DFT results

Q: What does DFT (r2SCAN) give for rock salt ScN (Fm-3m) (+0.5% (001) biaxial strain)?
A: The ρ is 4.238 g/cc, the average nearest-neighbor distance is 2.249 Å, the shortest bond length from N to its first coordination sphere is 2.249 Å, the largest N–ligand distance in the first coordination shell is 2.266 Å and the (001) out-of-plane strain is -0.264 %.
Experimentally, unstrained ScN (cubic, Fm-3m) has a density of 4.21 g/cm³ (theoretical density).

Task: estimate the DFT (r2SCAN) result for CePt4In (F-43m) (+1% biaxial strain in the (001) plane).
Answer: ρ 15.40 g/cc, average nearest-neighbor distance 2.831 Å, shortest bond length from Ce to its first coordination sphere 3.139 Å, largest Ce–ligand distance in the first coordination shell 3.310 Å and (001) out-of-plane strain -1.144 %

Task: estimate the DFT-PBEsol result for Mn3Ag4In (I4/mmm) (remark: not the ground state).
Answer: ρ 9.022 g/cc, average nearest-neighbor distance 2.782 Å, a 4.099 Å, cell parameter along the c axis 15.58 Å and mean Ag-site bond distance (CN = 12) 2.851 Å

Q: What does DFT-PBEsol give for ordered Cd0.6Hg0.4Se (Imm2)?
A: The ρ is 6.592 g/cc, the average nearest-neighbor distance is 2.643 Å, the a is 4.326 Å, the b is 21.59 Å, the cell parameter along the c axis is 6.113 Å and the mean Hg-site bond distance (CN = 4) is 2.657 Å.